First-principles data

* SiC in P63mc, interstitial Al at the C core of the basal 30° Shockley partial, 4H polytype, Burgers vector 1/3⟨1-100⟩, line along ⟨11-20⟩, glide plane (0001), core structure: glide set, with its core atoms paired along the line, one defect per 12.3 Å of line: HSE06 on r²SCAN geometries (remark: the same calculation in r2SCAN missed its lab check in Si) defect–dislocation binding energy at midgap EF, q = +1 at the core and q = +3 in the bulk, positive for attraction 4.36 eV, Eb to the dislocation (q = +1, Eb > 0 attractive) 5.57 eV
* Si in Fd-3m, cubic, Re replacing Si at a full screw dislocation, Burgers vector 1/2⟨110⟩, line along ⟨110⟩, core structure: glide set, reconstructed with a double period, one defect per 15.4 Å of line: HSE06 on r²SCAN geometries (remark: the same calculation in r2SCAN missed its lab check) Eb to the dislocation (q = -1, Eb > 0 attractive) 1.11 eV, Eb to the dislocation (q = 0, Eb > 0 attractive) 1.08 eV